First-principles data

## bare Co(0001), surface Co atom (bonded to 9 Co, and to I of the adsorbate; level with the adsorbate-free surface's top heavy atom; one of 3 alike) beside reacted HI (split into I (on Co) and H (on Co)), coverage 1.19 per nm²
r2SCAN ΔSCF on r2SCAN+rVV10 geometries results
remark: its lab check passed, but had no case like this; other products may be lower; about the mean of a spin-split line
core-level Co 2p3/2 binding-energy shift (relative to the substrate's own line): -0.15 eV
initial-state part of the Co 2p3/2 shift (relative to the substrate's own line): -0.19 eV
final-state (screening) part of the Co 2p3/2 shift (relative to the substrate's own line): 0.04 eV